{"formula": "Mg4Se3S", "sg": "P-43m", "xc": "r2SCAN meta-GGA", "arithmetic mean of the Voigt and Reuss shear moduli [GPa]": 18.66, "Hill Young's modulus EH [GPa]": 50.10, "E_mix (ref. MgSe and MgS, both F-43m) [meV atom⁻¹]": 5.426, "ν (Hill average)": 0.342, "longitudinal wave speed cL in a polycrystal [km/s]": 5.082, "polycrystalline transverse sound velocity [km/s]": 2.489}
{"formula": "Sb3Se4", "sg": "R-3m", "xc": "MS0", "remark": "doubtful: it includes the strain energy of another functional's geometry", "ΔHf [eV atom⁻¹]": -0.1}
{"formula": "YVO4", "sg": "C2/c", "case": "Na on the Y site, 1 out of 4", "xc": "GAM", "remark": "doubtful: it includes the strain energy of another functional's geometry", "substitutional energy [eV]": 8.3}
{"formula": "CaHf3N4", "sg": "P63/mmc", "case": "Zr on the Hf site (site 1 of 2), 16.7% Zr substitution", "xc": "optB88-vdW", "density of states N(E) averaged over approximately EF ± 0.4 eV [states/eV per atom]": 0.235}